Formula & Space group & Case & Theory & Remark & Result \\
\hline
gaseous WO2BrCl & - & - & ωB97X-D3(BJ) & - & dipole moment 1.94 D \\
NH$_2$/NH-terminated β-Si$_3$N$_4$(0001) (6.0 NH$_2$ nm⁻², 6.0 NH nm⁻²) & - & band of the antisymmetric N-H stretch of NH2 bonded to Si (one mode per cell) at the reacting site after the step N-H* + Hf(NEtMe)4 → N-Hf(NEtMe)3* + HNEtMe, simulation cell of 1.5 nm² & r2SCAN+rVV10 & the product may have lower forms & mean length of the stretching bonds 1.013 Å; Cartesian force constant between the bond's two atoms (along the bond) 41.2 eV/Å² \\
hydrogenated amorphous silicon carbide (SiC:H) with 42% H (modelled as Si40C44H60) & - & reaction Si-H + H2S → Si-SH + H2 of one molecule with one Si-H bond, at one 1.49 Å bond picked for a low transition state, with the attacked Si bonded to 1 H and 3 C, and the leaving H to 1 Si, before the molecule comes & r2SCAN+rVV10 & the glass is a bond-switching model & Bader charge of the attacked Si 2.72 e; Bader charge of the leaving H -0.67 e \\
4H-SiC & P63mc & Ga on Si's site next to Ti on Si's site, 4H polytype, charge 0, spin 1/2, on the hexagonal site of Si and the quasi-cubic site of Si, about Cs symmetry, nucleus: Si with 4 C at 1.86 to 1.89 Å, 1.86 Å from the atom with the most spin, mean of 2 alike & DD-PBE0 on HSE06 geometries & probably depends on the cell's size & net spin on the atom (in its Voronoi cell) 0.000 electrons \\
HfC & Fm-3m & In migration by the interstitial mechanism & r2SCAN meta-GGA & - & Bader charge of In (in the lowest state) -0.32 e; magnetic moment of In (in the lowest state) 0 μB; relaxation volume (in the lowest state) 25.1 Å³; shortest In-C distance (in the lowest state) 2.22 Å; shortest In-Hf distance (in the lowest state) 2.57 Å \\
an adlayer of NH3 on Al-terminated NiAl(100) & - & 1.0 nm² cell & harmonic free energies on rev-vdW-DF2 & not checked against measurements; rough, and ignores reactions & equilibrium coverage (200 °C, under 10 Pa of NH3) 3.0 per nm²; equilibrium coverage (300 °C, under 10 Pa of NH3) 0.0 per nm²; equilibrium coverage (400 °C, under 10 Pa of NH3) 0.0 per nm² \\
wurtzite AlN & P63mc & Sb on N's site, net spin 0 μB at charge +4 and 1 μB at charge +3, in a metastable form at charge +3 & r2SCAN meta-GGA & one charge is never the lowest (negative U); the spin is unsure; an unsure charge correction; one charge would lose its carrier to a band; this method missed its lab check & transition level above valence band (+4/+3) -0.14 eV; transition level below conduction band (+4/+3) 5.05 eV \\
gas-phase dissociative ionization e⁻ + MoCp(NH2)2 → MoCp(NH2)⁺ + NH2 + 2 e⁻ & - & - & CCSD(T)//ωB97X-D3(BJ) & not checked against measurements; a ground state's spin is unsure & thermochemical threshold energy at 0 K 9.19 eV \\
amorphous In-Zn oxide (In:Zn = 5:1) & - & O atom (bonded to 4 In; 3.88 Å from the defect) at interstitial H (charge +1; as a hydroxyl; nearest metals Zn at 2.4 Å, In at 2.6 Å, Zn at 2.7 Å, In at 2.7 Å and In at 2.8 Å) & r2SCAN meta-GGA & such values missed their lab check; a learned potential made the glass & quadrupole coupling C_Q of ¹⁷O 2.56 MHz; field-gradient asymmetry η 0.57 \\
4-cation-layer rutile (P42/mnm) TiO$_2$(110) slab in vacuum & - & 2×1 cell, 1 × (O → 2 Cl) on each face, 38 Å² cell & r2SCAN on r2SCAN+rVV10 geometries & not checked against measurements & surface energy (mean of both faces, relative to the crystal and free HCl and H2O at 0 K) 0.32 J/m²; energy change from the bare film (per O replaced by 2 Cl, taking up HCl and giving off H2O, negative if favorable) -0.652 eV; magnitude of the difference between its faces' vacuum levels 0.00 eV \\
clean Co(0001) & - & C atom (in C2H6Al; bonded to 3 H and Al; C-Al 1.95 Å) of the adsorbed product of the step AlHMe2 → AlMe2* + H*, 1.19 nm⁻² coverage & PBEsol ΔSCF on r2SCAN+rVV10 geometries & its lab check passed, but had no case like this; the product may have lower forms & core-level C 1s binding energy (from the Fermi level, calibrated to one measured line) 283.26 eV \\
rhombohedral BaTiO$_3$ & - & P substituting for O (P$_{O}$) & r2SCAN meta-GGA & - & distance from the P atom to its nearest neighbour, O (charge +7) 1.52 Å; displacement of the P atom from the lattice site (charge +7) 1.09 Å; distance from the P atom to its nearest neighbour, O (charge +5) 1.54 Å; displacement of the P atom from the lattice site (charge +5) 1.55 Å; distance from the P atom to its nearest neighbour, O (charge +3) 1.63 Å; displacement of the P atom from the lattice site (charge +3) 1.14 Å \\
hydroxylated wurtzite ZnO(0001) surface with a bridging OH density of 5.6 nm⁻² & - & reaction O-H* + AlMe2(OiPr) → O-AlMe(OiPr)* + CH4 (first ligand exchange), surface supercell of 1.08 nm² & r2SCAN+rVV10 & the polar slab has an unscreened field & zero-point correction to the activation barrier (from an intermediate) -0.12 eV; zero-point correction to the transition-state energy (relative to the separated reactants) 0.05 eV; zero-point correction to the adsorption energy before reaction 0.06 eV; zero-point correction to the reaction energy (from the separated reactants to the separated products) 0.06 eV \\
hydroxylated rutile SnO2(110), with 4.7 terminal OH and 4.7 bridging OH per nm² & - & ordered monolayer of the silanetriol C12H28O3Si (O-H* + R-Si(OH)3 → O-Si(OH)2R* + H2O, R = dodecyl), 3.11 molecules/nm², 2 per cell & BEEF-vdW on rev-vdW-DF2 geometries & this kind of calculation missed its lab check; sensitive to the slab's thickness; such changes were mostly too negative; the silanes aren't cross-linked & change in work function on coating (the step in the vacuum level, with no band bending) 0.23 eV \\
initially bare CoSi2(111), ending in a Si-Co-Si trilayer, after adsorbing 0.9 Br per nm² & - & 1.10 nm² cell & r2SCAN+rVV10 & - & number of broken back bonds in the cell 0 \\
step SiH$_4$* + F* → SiH$_3$* + HF* on Ir(211) with a preadsorbed F coverage of 12.8 nm⁻² & - & A = 1.09 nm² & rev-vdW-DF2 & this method missed its lab check on clean surfaces' barriers; the layer rearranges into a higher form than its reference, and a lower one may exist; a pose with a barely broken bond is lower; an adsorbed state may be short-lived; it may split as it lands & activation barrier from the separately adsorbed reactants 0.61 eV \\